Within r2SCAN + spin-orbit coupling, LaY2Ni9 (R-3m) is found to have an orbital moments (spins along c, La) of -0.006 μB, an orbital moments (spins along c, Y) of -0.003 μB, an orbital moments (spins along a, La) of -0.005 μB and an orbital moments (spins along a, Y) of -0.003 μB.